At the r²SCAN level, a Zr atom occupying a Ti lattice site in lithium niobate-type MgTiO₃ (1 in 8) shows a unit-cell parameter a of 5.095 Å, a c-axis lattice parameter of 13.82 Å, a ⟨d⟩ from the doped site to its 3 NNs of 2.007 Å and a per-atom volume change ΔV/V0 of 1.750 %. At the GGA-PBEsol level, a neutral interstitial He atom in trigonal Ir₂InO₆ (space group P3̄1m) (27-atom cell, from the pure elements) (remark: doubtful) shows a defect formation energy of 1.16 eV.